Calculated properties

When titanium(IV) telluride (P63mc) is calculated with r2SCAN+rVV10, the real part of the dielectric function at 633 nm is 5.8 and the Im(ε) at 633 nm is 6.4.
We ran DFT-r2SCAN on CuHf4Mn (P4/mmm) and found that its real part of the dielectric function at 633 nm is -1.8 and its Im(ε) at 633 nm is 20.